DFT results

| Compound | Space group | Functional | Mean distance from the Cu site to its 5 nearest neighbours [Å] |
|---|---|---|---|
| CuP$_2$ (copper diphosphide) | #14 | r2SCAN | 2.372 |